Crystal & Symmetry & System & observed & Functional & Remark & Calculated minimum direct band gap [eV] \\
\hline
BaSc₂TiO₆ & R32 & - & - & HSE06 hybrid DFT & - & 3.493 \\
SnSSe & P3m1 & - & - & DFT-LDA & - & 0.702 \\
Cs₄ZnCl₆ & Im3̄m & at 3 GPa & - & DFT (PBE) & - & 4.031 \\
Sr₂ZrTiO₆ & Pmm2 & - & - & DFT (PBE) & - & 2.878 \\
GaAlN2 & Pmn21 & - & - & TPSS & - & 2.786 \\
SnF2Br2 & Cmmm & - & - & HSE06 hybrid DFT & - & 2.700 \\
GaAl₃As₄ & Cm & under +1.5% shear between [001] and [010] & unstrained Ga0.25Al0.75As (alloy, F-43m): smallest direct gap 2.42 eV (300 K, Schottky barrier photoresponse) & DFT (PBE) & - & 1.060 \\
4H-SiC & P6₃mc & (0001) plane strained biaxially by +1.5% & unstrained SiC (cubic, F-43m): smallest direct gap 6.0 eV (300 K) & r2SCAN meta-GGA & - & 3.835 \\
ferroselite (FeSe₂) & - & +3% strain along the [001] axis, no transverse cell relaxation & - & HSE06 hybrid DFT & doubtful & 2.195 \\
CsAu₃O₂ & P3̄m1 & - & - & GW (G0W0@PBE) & - & 3.303 \\
In₃GaO₆ & R3 & uniaxial [0001] strain of +2.4% & - & HSE06@PBE & - & 2.626 \\
ZnSiO₃ & R32 & uniaxial [112̄0] strain of +4.5% & - & HSE06@PBE & - & 5.450 \\
Sn₂ScTaO₆ & Fm3̄m & at 20 GPa & - & PW91 & - & 1.820 \\
Ca₅CdO₆ & Cm & uniaxial [100] strain of +1.5% & - & PBE0+D4 & - & 4.628 \\
GeSiO4 & P63 & - & - & r²SCANh & - & 5.950 \\
MgCdAs₂O₇ & C2 & constrained to the MgZnAs₂O₇ lattice & - & HSE06@PBE & - & 4.437 \\